Simulation summary

tetragonal NbMo11Al4 [I-42m], neutral Mo-site vacancy (site 1 of 3), 32-atom simulation cell, with respect to the elemental phases / GGA-PBEsol / ΔE_f 3.83 eV
tetragonal CaAlSi [I41md], (100) surface, d_slab = 12.6 Å / MACE-MPA-0 (machine-learned potential) / surface formation energy 0.84 J/m²